We ran r2SCAN on ZnMg5Te3Se3 (R3) and found that its formation energy is -1.16 eV per atom.
When BaMg2AgZn (I4mm) is calculated with SOGGA, the density of states within about 0.2 eV of the Fermi level is 0.696 states/eV per atom.
When SnSe2 (I4/mcm) is calculated with HSE06 (remark: doubtful: differences from other cells or methods may come from unequal k-meshes, smearings or other settings; without LO-TO splitting), the highest zone-center phonon is 275 cm⁻¹.
When WMoVCrC2 (P4mm) is calculated with r2SCAN, the density of states within about 0.2 eV of the Fermi level is 0.439 states/eV per atom.